According to r2SCAN, CaGe (I41/amd) has a density of 3.78 g/cm³, an energy above competing phases of 41 meV/atom, a cohesive energy of 3.70 eV/atom and a states at Fermi level of 0.43 per eV per atom.

At the r2SCAN level, W<sub>2</sub>Si<sub>3</sub> (I4/mmm) shows a bulk modulus of 236 GPa.